First-principles data

## N_O in amorphous In-Ga-Zn-O (In:Ga:Zn = 10:1:1), where the host O had one 2.03 Å bond to Zn and three bonds to In of 2.13, 2.16 and 2.37 Å
DFT (r2SCAN) results
remark: a learned potential made the glass; not checked against measurements, and a related check on crystals missed; a single hole may be bound too weakly; one site in one model; includes a lasting rearrangement of the glass
(1+/0) thermodynamic transition level below the conduction band edge: 0.24 eV
(1+/0) thermodynamic transition level above the valence band edge: 0.76 eV

## single interstitial Na atom in a-Na<sub>2</sub>Si<sub>2</sub>O<sub>5</sub>, +1 charge state, average over supercells
PBEsol on r2SCAN geometries results
remark: not checked against measurements; a learned potential made the glass
E<sub>m</sub> (10 Å, from lowest-energy site): 0.90 eV

## bare W(110), bis(cyclopentadienyl)dimethylhafnium adsorbed, 1.13 nm² cell
r2SCAN+rVV10 results
remark: the adsorbed molecule has a nearly broken bond
molecular ΔE<sub>ads</sub> (negative for binding): -4.41 eV

## process IrO<sub>2</sub>Br<sub>2</sub>(g) + e⁻ → IrO<sub>2</sub>Br(g) + Br⁺(g) + 2e⁻
ωB97M-V//ωB97X-D3(BJ) results
remark: not checked against measurements
thermodynamic energy threshold E<sub>thr</sub> at 0 K: 12.51 eV

## low-density amorphous structure of InGaZnO<sub>4</sub> at 5.24 grams per cubic centimetre, O atom (bonded to 1 In, 1 Ga and 1 Zn at 1.85 to 2.21 Å), no defects, quench #1
HSE06 on r2SCAN geometries results
remark: such values missed their lab check; a learned potential made the glass
C_Q(¹⁷O): 5.17 MHz

## gaseous CF4, p = 10 Pa, p(N<sub>2</sub>) = 100 Pa
unimolecular rate theory on r2SCAN-D4//PBE0-D3(BJ) results
remark: the same calculation in ωB97M-V missed its lab check on main-group rates
log₁₀ k<sub>uni</sub>,tot (s⁻¹), upper bound for one-step decomposition at T = 100 °C: -56.9
log₁₀ k<sub>uni</sub>,tot (s⁻¹), upper bound for one-step decomposition at T = 200 °C: -41.7
log₁₀ k<sub>uni</sub>,tot (s⁻¹), upper bound for one-step decomposition at T = 300 °C: -31.8
log₁₀ k<sub>uni</sub>,tot (s⁻¹), upper bound for one-step decomposition at T = 400 °C: -25.0

## Cu [Fm-3m], Li_Cu at the (111) intrinsic stacking fault
DFT (r2SCAN) results
remark: not checked against measurements
segregation energy at the site closest to the fault plane (negative = bound): -0.020 eV

## gas-phase dissociation HfCp2Br → HfCp2 + Br
ωB97M-V//ωB97X-D3(BJ) results
remark: not checked against measurements; a ground state's spin is unsure
dissociation energy at 0 K: 4.80 eV

## zinc blende GaAs [F-43m], Bi-for-As substitution (BiAs), neutral charge state, defect density 1×10²⁰ cm⁻³
PBEsol (partly with r2SCAN force constants) + T-matrix and Boltzmann transport results
remark: the same calculation in r2SCAN missed its lab check
average defect scattering rate of 0.5 THz phonons from the force-constant difference alone: 0.0064 ns⁻¹
average defect scattering rate of 1 THz phonons from the force-constant difference alone: 0.15 ns⁻¹
average defect scattering rate of 1.5 THz phonons from the force-constant difference alone: 2.9 ns⁻¹
average defect scattering rate of 2 THz phonons from the force-constant difference alone: 43 ns⁻¹
average defect scattering rate of 3 THz phonons from the force-constant difference alone: 27 ns⁻¹
average defect scattering rate of 4 THz phonons from the force-constant difference alone: 0.76 ns⁻¹

## solid Ga(MeCN)Cl3, molecular crystal, space group P21/c
PBE0-D4//rev-vdW-DF2 results
remark: the same calculation in rev-vdW-DF2 missed its lab check on differences between like compounds; melting and decomposition are ignored; this method overstates metal-organics' vapor pressures, on average over tenfold
log10 of the 25 °C saturation vapor pressure in Pa: -5.1
log10 of the 125 °C saturation vapor pressure in Pa: -0.1
log10 of the 175 °C saturation vapor pressure in Pa: 1.6
log10 of the 225 °C saturation vapor pressure in Pa: 2.9
temperature giving 1 Torr saturation vapor pressure over the solid: 468 K

## reaction hfac* + HI* → Hhfac* + I* on Rh(111), Hhfac: hexafluoroacetylacetone (enol), hfac: hexafluoroacetylacetonate
r2SCAN+rVV10//rev-vdW-DF2 results
remark: not checked against measurements; the slab's lower magnetic state isn't used
surface reaction energy ΔE, each adsorbate in its own cell: -2.13 eV

## initially clean InP(110) after adsorption of 2.7 H atoms per nm², reaction 1/2 H2(g) → H(surface), cell area 1.47 nm²
(RPA+rSE)@PBEsol//r2SCAN+rVV10 results
remark: r2SCAN+rVV10 missed its lab check on metals
average reaction energy from zero to this coverage: -0.11 eV

## gas-phase reaction SiH2(NEt2)2 + H2O → SiH2(NEt2)(OH) + HNEt2
PBE0-D3(BJ) results
remark: not checked against measurements; the barrier from the reactants' complex may be much higher
single-step enthalpy of the transition state relative to separated reactants at 298 K: 55.1 kJ/mol
activation entropy at 298 K and 1 bar for a single step, relative to separated reactants: -176 J/(mol K)

## thermal ALD of Mo on Mo(110) from Mo(CO)6, then chd, doses: 10 Pa for 2 s then 100 Pa for 10 s, with 5 s purges, chd: 1,3-cyclohexadiene
a mean-field microkinetic model on optB88-vdW//rev-vdW-DF2 (worse than guessing on published processes) results
remark: this model missed its lab check; the model has no sink for the precursor's carbon, so any that stays limits growth; saturation is unsure, as dense layers rebuild the surface; unlimited, CVD-like growth from an endless supply of gas, with solid C favoured
net Mo deposition per ALD cycle at 200 °C: 140 atoms/nm²
net Mo deposition per ALD cycle at 400 °C: 3600 atoms/nm²

## gas-phase ligand exchange between MoF<sub>6</sub> and Si<sub>2</sub>H<sub>6</sub> to form MoHF<sub>5</sub> and SiH<sub>3</sub>SiH<sub>2</sub>F
transition-state theory with Eckart tunneling on CCSD(T)//ωB97X-D3(BJ) results
remark: not checked against measurements; its basis overbinds saddles with such heavy atoms, so the barrier is probably too low
log10(k<sub>∞</sub>/cm³ molecule⁻¹ s⁻¹) at 100 °C: -26.7
log10(k<sub>∞</sub>/cm³ molecule⁻¹ s⁻¹) at 200 °C: -24.0
log10(k<sub>∞</sub>/cm³ molecule⁻¹ s⁻¹) at 300 °C: -22.2
log10(k<sub>∞</sub>/cm³ molecule⁻¹ s⁻¹) at 400 °C: -21.0

## the reaction Al(C2H5)(acac)* → Al(C2H5)* + acac* on Al-terminated RuAl(100), acac: acetylacetonate
harmonic transition-state theory on rev-vdW-DF2 results
remark: this method missed its lab check on barriers; only an estimate, as no saddle converged
log10(k<sub>f</sub>/s⁻¹) at 200 °C: -8.7
log10(k<sub>f</sub>/s⁻¹) at 300 °C: -4.4
log10(k<sub>f</sub>/s⁻¹) at 400 °C: -1.3
log10(k<sub>rev</sub>/s⁻¹) at 300 °C, per site at unit coverages: 11.2

## reactant-side complex (gas-phase ligand exchange, TaF<sub>5</sub> + SiH<sub>2</sub>Cl<sub>2</sub> → TaClF<sub>4</sub> + SiH<sub>2</sub>ClF), singlet state
PW6B95-D3(BJ)//ωB97X-D3(BJ) results
remark: not checked against measurements
ΔH(298 K) relative to separated reactants: -29.9 kJ/mol

## a single Ru adatom on monolayer WS2
HSE06+D3(BJ)//r2SCAN+rVV10 results
remark: the same calculation in r2SCAN+rVV10 missed its lab check on metal adatoms
adatom adsorption energy E<sub>ads</sub> (gas-phase atom as zero, negative if bound): -2.437 eV

## bare Si(100), with buckled dimers (p(2×2)), O atom (bonded to N) of intact adsorbed N2O, coverage 0.85 per nm²
r2SCAN+rVV10 results
remark: at best metastable, as a reacted form is lower
d(O–N): 1.22 angstrom
vertical position with respect to the top non-H surface atom prior to adsorption: 2.3 angstrom

## amorphous WO<sub>3</sub> slab with a surface OH density of 4.1 per nm², modeling the native oxide on tungsten, full inhibitor layer of pyridine (bound by pyridine + H* → C5H6N*), 1.4 molecules per nm² in a 1.46 nm² surface cell
r2SCAN+rVV10 results
remark: one more molecule would fit; one patch of a glass that a learned potential made; this layer may not form
largest opening diameter after removal of the most weakly bound molecule: 8.2 angstrom
fractional surface coverage by the molecules' van der Waals spheres: 0.38
D<sub>max</sub> of the openings in the layer: 6.6 angstrom
mean top-atom height of the adsorbed molecules above the surface: 3.0 angstrom

## niobium phosphide NbP<sub>2</sub> [C2/m]
rev-vdW-DF2 results
remark: not checked against measurements
E<sub>form</sub> (from solid Nb and black phosphorus): -0.7 eV per atom

## ZB GaN containing 4.17% calcium and 4.17% silicon (cation basis), fully relaxed, single Ga<sub>44</sub>Ca<sub>2</sub>Si<sub>2</sub>N<sub>48</sub> SQS
DFT-PBEsol results
remark: not checked against measurements
a-axis lattice constant: 4.513 angstrom

## layered hexagonal (held flat) AlN with In on 25% of the cation sites, with the dopants confined to every second basal plane, stress-free, Al36In12N48 cell
HSE06 on r2SCAN+rVV10 geometries results
remark: this method missed its lab check
computed energy band gap (counting any defect levels): 3.1 eV

## Si substituting for Al at the coincidence interface of Al-terminated θ-CuAl2(001) with TiN(001), areal solute density 1/0.72 nm⁻², commensurate 1:4 surface cells, θ = 0°, ε(TiN) = 0.3%, 0.3%
RPBE results
remark: the same calculation in r2SCAN missed its lab check; an idealized interface, with no sites tried inside the TiN
Rice-Wang embrittlement energy per solute atom, signed negative for embrittlers and positive for cohesion enhancers, solute ending up on the CuAl<sub>2</sub> fracture surface: -0.23 eV

## CNH<sub>2</sub>* dissociation into NH<sub>2</sub>* and C* on Ni(111)
harmonic transition-state theory on RPBE//rev-vdW-DF2 results
log10(k<sub>f</sub>/s⁻¹) at 200 °C: -8.8
log10(k<sub>f</sub>/s⁻¹) at 300 °C: -5.1
log10(k<sub>f</sub>/s⁻¹) at 400 °C: -2.5
log10(k<sub>rev</sub>/s⁻¹) at 300 °C, per site at unit coverages: 3.5

## process FeI<sub>3</sub>(g) + e⁻ → FeI<sub>2</sub>(g) + I⁺(g) + 2e⁻
PBE0-D3(BJ)//ωB97X-D3(BJ) results
remark: not checked against measurements; includes a large, rough spin-orbit shift
thermodynamic energy threshold E<sub>thr</sub> at 0 K: 11.72 eV

## amorphous TiO<sub>2</sub> surface with an OH density of 4.1 nm⁻², reaction O-H* + Ru(cymene)(chd) → O-Ru(chd)(cymene·H)* (Ru(cymene)(chd) = (1,3-cyclohexadiene)(p-cymene)ruthenium), supercell area 1.46 nm², p<sub>gas</sub> = 10 Pa
transition-state theory on optB88-vdW//r2SCAN+rVV10 results
remark: r2SCAN+rVV10 missed its lab check on sticking probabilities; a lower path may exist; one patch of a glass that a learned potential made; the product can fall back, so it assumes a further step that takes 1 s; with estimated vibrations
log10 of the net rate per site in s⁻¹ at 150 °C, for this reaction in the absence of competing ones: -5.7
log10 of the net rate per site in s⁻¹ at 250 °C, for this reaction in the absence of competing ones: -5.6
log10 of the net rate per site in s⁻¹ at 350 °C, for this reaction in the absence of competing ones: -7.3
log10 of the net rate per site in s⁻¹ at 450 °C, for this reaction in the absence of competing ones: -8.5

## Si(OH)<sub>3</sub>-H oxidation at the Si-H bond (oxidant: HO<sub>2</sub>⁻, solvent: water), 1 M etchant, +3 explicit H2O, multi-step oxidation
r2SCAN-D4/SMD//B3LYP-D4 results
remark: this method missed its lab check; the change with temperature is unreliable
lg(k/s⁻¹) per bond from Eyring theory at 80 °C and c(etchant) = 1 mol/L: 8.6

## amorphous SiO2 with 4.1 OH per nm², band of the O-H stretch of OH bonded to Si (2 modes per cell) at the reacting site before the step O-H* + SiH2I2 → O-SiH2I* + HI, 1.5 nm² cell
r2SCAN+rVV10 results
remark: such values missed their lab check in r2SCAN+rVV10; one small patch, and a learned potential made the glass
harmonic vibrational frequency of the band's lowest mode: 3831 cm^-1
highest harmonic frequency in the band: 3861 cm^-1
band position in the harmonic approximation with the electric vector perpendicular to the surface: 3859 cm^-1
harmonic vibrational wavenumber for polarisation in the surface plane: 3835 cm^-1

## adlayer of Me-amd on Ni/Si-terminated NiSi(010) (axes b < a < c), 1.73 nm² cell, Me-amd: N,N'-dimethylacetamidinate
rev-vdW-DF2 results
remark: not checked against measurements; a forced packing, past saturation
integral formation energy per adsorbate at 4.0 nm⁻² coverage, vs. CH<sub>4</sub>(g), NH<sub>3</sub>(g) and H<sub>2</sub>(g): 3.33 eV

## Li-Ag-Al compound Li<sub>2</sub>AgAl [F-43m]
RPBE results
remark: not checked against measurements
total Fermi surface area, summed over both spins: 33.2 Å⁻²
⟨v<sub>F</sub>⟩: 10.2 ×10⁵ m/s
density of states at the Fermi level: 0.338 states/(eV atom)

## Ba-Al-Sn compound Ba<sub>5</sub>Al<sub>5</sub>Sn [P-6m2], r2SCAN lattice parameters and atomic positions
HSE06 + Boltzmann transport with a constant mean free path results
remark: the same calculation in r2SCAN missed its lab check
295 K ordinary Hall coeff. (low field, B along a, − for electrons, + for holes): 11.7 ×10⁻¹⁰ m³/C
normal Hall coefficient at 295 K in a weak magnetic field parallel to c (negative for n-type conduction): -5.47 ×10⁻¹⁰ m³/C
ordinary ⟨R<sub>H</sub>⟩ (295 K, B → 0, orientation average): 5.96 ×10⁻¹⁰ m³/C